DFT results

compound & space group & system & functional & remark & calculated bandgap energy [eV] \\
\hline
tetragonal Hf₃Ru₂Pd(101) surface & P4/mmm & 12.1 Å film & HISS & - & 0.00 \\
Bi2SSe2 & Pnma & (001) surface, 17.3 Å film & HISS & - & 1.77 \\
CrMn2Si & P4/mmm & (110) surface, 5.9 Å film & DFT-PBEsol & doubtful & 0.00 \\
tetragonal Sc₅MnCu₄(110) surface & P4/mmm & 4.5 Å film & HISS & - & 0.00 \\
hexagonal Ag₃Te(10-10) surface & P6₃/mmc & 10.7 Å film & AM05 & - & 0.00 \\
orthorhombic Ni₂AuGa & Pmma & - & hybrid DFT (HSE06) & - & 0.00 \\
tetragonal Cs₂RuO₂Cl₄(100) surface & I4/mmm & 7.2 Å film & HISS+SOC & - & 3.96 \\
MgZn3Pt6Si2 & R3m & - & DFT (LDA) & - & 0.00 \\
HfInN2 & P4/nmm & - & vdW-DF2 & - & 0.00 \\
rhombohedral Ta₂Mo₅(0001) surface & R-3m & 19.3 Å film & HSEsol+SOC & - & 0.00 \\
tetragonal Co₂ZnAl₃(110) surface & P4/mmm & 4.0 Å film & DFT (r2SCAN) & - & 0.00 \\
orthorhombic Sc₃InN₄(001) surface & Pmmn & 12.7 Å film & DFT (LDA) & doubtful: the gap is so narrow that the bands may be crossed or inverted & 0.02 \\
monoclinic Ba₂Sr₄N₃H₃ & C2/m & - & LDA (VWN) & - & 1.71 \\
tetragonal Ti₂TaGe(110) surface & P4/mmm & 9.4 Å film & hybrid DFT (HSE06) & - & 0.00 \\
tetragonal Be₂SeTe(110) surface & I-42d & 11.4 Å film & HSE03 & - & 2.58 \\
ScAgGa & - & slab model of the (100) surface, about 9 Å thick ({11-20} on the underlying hexagonal axes), with Mg for the outermost Ag & HSE03 & - & 0.00 \\
Ba2LaAg6 & P6/mmm & (10-10) surface, 7.2 Å film & hybrid DFT (HSE06) & - & 0.00 \\
orthorhombic BaMgY₂O₅(100) surface & Immm & 5.6 Å film & vdW-DF-cx & - & 2.23 \\
MgCd4S5 & I-4m2 & (100) surface, 4.1 Å film & N12-SX & - & 3.30 \\
rhombohedral AgAsO₃ & R-3 & - & DFT (LDA) & - & 0.30 \\
tetragonal TiNb(110) surface & P4/mmm & 12.1 Å film & hybrid DFT (HSE06) & - & 0.00 \\
trigonal In₂AlN₃(11-20) surface & P-3m1 & 9.4 Å film & HISS & - & 0.68 \\
orthorhombic Tl₂TiO₃(100) surface & Pnma & 18.9 Å film & hybrid DFT (HSE06) & doubtful: the cells may differ in a second way, such as a distortion that only some of them made, so their differences needn't come from the stated change & 3.05 \\
monoclinic CuAgSi₄P₆ & Cm & - & vdW-DF-C09 & - & 0.00 \\
hexagonal HfCoAl & P-62m & - & r2SCAN+rVV10 & - & 0.00 \\
UWC2 & Pnma & (001) surface, 16.5 Å film & hybrid DFT (HSE06) & - & 0.00 \\
monoclinic RbSc₅Te₄Se₄ & Cm & - & hybrid DFT (HSE06) & - & 1.32 \\
Y4AgIn & P4/mmm & (110) surface, 7.5 Å film & hybrid DFT (HSE06) & - & 0.00 \\
tetragonal CaCo₂P₂(100) surface & P4/nmm & 3.8 Å film & PBEsol+SOC & - & 0.00 \\
tetragonal SrPdSi₃(100) surface & I4mm & 6.4 Å film & hybrid DFT (HSE06) & - & 0.00 \\
Zr₄CSb₂As & - & slab model of the (11-20) surface, about 7 Å thick, with P for the outermost Sb & DFT-PBEsol & - & 0.00 \\
tetragonal Ca₄SnP(101) surface & P4/mmm & 4.1 Å film & HISS+SOC & - & 0.00 \\